Within DD-RSH-CAM, Br on As's site in CuAu-I GaAlAs2 (an ordered alloy) is found to have a maximum stable charge state of 2 e.

Within DD-RSH-CAM, P on N's site in Ta3N5 (space group Cmcm) (on the 8f site with 4 Ta neighbours at a mean 2.12 Å) (remark: a further charge may be stable) is found to have a maximum stable charge state of 6 e and a minimum stable charge state of 0.00 e.